Compound & Symmetry & experimental value & Method & Result \\
\hline
AgBeCl4 & No. 82 & - & r2SCAN+rVV10 shifted to the HSE06 gap & ordinary refractive index at 589 nm 2.71; refractive index for 589 nm light polarised parallel to the c-axis 1.98 \\
BaDyFe2O5 & No. 51 & - & r2SCAN+U shifted to the HSE06 gap & long-wavelength index of refraction 2.17; high-frequency relative permittivity 4.70; refractive index n (λ = 589 nm) 2.28; long-wavelength Δn 0.060; Δn at 589 nm 0.106; photon energy at which the direct absorption coefficient reaches 1 μm⁻¹ 2.35 eV \\
Ba3RhO6 & C2/m & - & r2SCAN meta-GGA & 11 component of the elastic stiffness tensor in Voigt notation 157 GPa; 12 component of the elastic stiffness tensor in Voigt notation 55.3 GPa; 13 component of the elastic stiffness tensor in Voigt notation 78.8 GPa; 22 component of the elastic stiffness tensor in Voigt notation 137 GPa; 23 component of the elastic stiffness tensor in Voigt notation 84.7 GPa; 33 component of the elastic stiffness tensor in Voigt notation 123 GPa \\
C14H13NOS & No. 4 & - & HSE06 hybrid DFT & computed energy gap 3.98 eV \\
RbNaSnO3 & No. 15 & - & r2SCAN meta-GGA & average electron effective mass 0.41 m_0 \\
Ba3Ta2Se8 & No. 3 & - & r2SCAN+rVV10 shifted to the HSE06 gap & refractive index at 589 nm normal to the ab plane 3.70; refractive index along the b axis at 589 nm 3.87; real part of the refractive index for E ∥ a at 589 nm 4.23 \\
K2SrOsO5 & No. 71 & - & r2SCAN meta-GGA & electron density-of-states effective mass 1.7 m_0; effective density of states in the conduction band at room temperature 5.5e+19 per cm³; splitting between the lowest CB and the next like-spin CB 0.81 eV; hole eff. mass 5.0 m_0; hole DOS mass mdh 7.6 m_0; effective density of states at the valence band edge at room temperature 5.3e+20 per cm³ \\
NaLi2Mg2SbO6 & No. 12 & - & r2SCAN shifted to the HSE06 gap & photon energy at which the direct absorption coefficient reaches 1 μm⁻¹ 5.66 eV; computed absorption onset relative to the band gap 0.17 eV; photon energy at which the direct absorption coefficient reaches 10 μm⁻¹ 6.00 eV; direct contribution to the absorption coefficient at 589 nm 0.00 per μm; ideal solar cell efficiency for a 0.5 μm thick absorber with direct absorption only 0.0 % \\
Hf3IrN & Cmcm & - & r2SCAN meta-GGA & 44 component of the elastic stiffness tensor in Voigt notation 93.9 GPa; 55 component of the elastic stiffness tensor in Voigt notation 128 GPa; 66 component of the elastic stiffness tensor in Voigt notation 129 GPa \\
CaYIn4 & No. 47 & - & r2SCAN meta-GGA & mean Bader effective charge QB of Ca 1.30 e; mean Bader effective charge QB of Y 1.41 e; mean Bader effective charge QB of In -0.68 e \\
SrMg2Ag2Sn2 & No. 166 & - & r2SCAN meta-GGA & Sr 4d PDOS at EF (states/eV/Sr atom) 0.40; Ag 4d PDOS at EF (states/eV/Ag atom) 0.032; Sn 5s PDOS at EF (states/eV/Sn atom) 0.010; Sn 5p PDOS at EF (states/eV/Sn atom) 0.34 \\
TlIn2UBr8 & No. 10 & - & r2SCAN+rVV10 & density of states at the Fermi level with spin-orbit coupling 0.39 per eV per atom \\
Ta2WFe & No. 225 & - & r2SCAN meta-GGA & C_abs/V of a small sphere in water (400–700 nm) 9.7 μm²/μm³; C_abs/V of a small sphere in water (700–1350 nm) 3.2 μm²/μm³ \\
Hf6CrRu5 & No. 71 & - & r2SCAN + SOC & MAE per unit volume 0.50 MJ/m³; MAE 0.63 meV per magnetic atom; spin part of the magnetisation 0.09 T \\
K4Na3AgCl8 & No. 166 & - & r2SCAN+rVV10 & average Bader volume per K atom 20.3 Å3; average Bader volume per Na atom 9.4 Å3; average Bader volume per Ag atom 20.8 Å3; average Bader volume per Cl atom 34.6 Å3 \\
SrCoIrAs2 & No. 119 & - & r2SCAN meta-GGA & bare plasma frequency ωpl 3.32 eV; root mean square (RMS) electron velocity on the Fermi surface 4.31 ×10⁵ m/s; ρλ 21.3 ×10⁻¹⁶ Ω m²; smallest intraband plasma frequency 2.64 eV; ωp,max 3.62 eV; ρ0λ along the best axis 18.5 ×10⁻¹⁶ Ω m² \\
PbSeO4 & No. 88 & PbSeO4 (P21/c): refractive index = 1.96 (at 589 nm, least principal value) & r2SCAN shifted to the HSE06 gap & long-wavelength index of refraction 2.01; high-frequency relative permittivity 4.05; refractive index n (λ = 589 nm) 2.06; long-wavelength Δn 0.013; Δn at 589 nm 0.012; Abbe number Vd 29 \\
PtZn2Al & No. 59 & - & r2SCAN meta-GGA & Pt 5d PDOS at EF (states/eV/Pt atom) 0.16; Zn 3d PDOS at EF (states/eV/Zn atom) 0.010; Al 3p PDOS at EF (states/eV/Al atom) 0.36 \\
MgPd3 & No. 139 & - & r2SCAN meta-GGA & Pd 4d electron count per atom (filled states) 9.5; band center ε_4d − EF of occupied Pd states -2.54 eV \\
BaV13O18 & P1 & - & r2SCAN+U & bulk elastic modulus 156 GPa \\
Yb4As2O & No. 139 & - & r2SCAN meta-GGA & ρλ figure of merit along the worst transport axis 338 ×10⁻¹⁶ Ω m² \\
SrEuO(BO3) & No. 62 & - & r2SCAN shifted to the HSE06 gap & photon energy at which the direct absorption coefficient reaches 1 μm⁻¹ 3.60 eV; computed absorption onset relative to the band gap 0.02 eV; photon energy at which the direct absorption coefficient reaches 10 μm⁻¹ 3.65 eV; direct contribution to the absorption coefficient at 589 nm 0.00 per μm; ideal solar cell efficiency for a 0.5 μm thick absorber with direct absorption only 0.9 % \\
InGaAs2 & I-42d & - & r2SCAN+rVV10 shifted to the HSE06 gap & computed absorption onset relative to the band gap 0.07 eV; photon energy at which the direct absorption coefficient reaches 10 μm⁻¹ 2.35 eV; direct contribution to the absorption coefficient at 589 nm 7.1 per μm; ideal solar cell efficiency for a 0.5 μm thick absorber with direct absorption only 26.0 % \\
K2SrMnF6 & No. 14 & - & r2SCAN+U & E_VBM − E_VBM(opposite spin) 3.19 eV; E_CBM(opposite spin) − E_CBM 0.28 eV \\